Simulation summary

PBE run on PbZrO3 (lead zirconate) (Amm2) finished: theoretical direct gap Eg,dir = 2.946 eV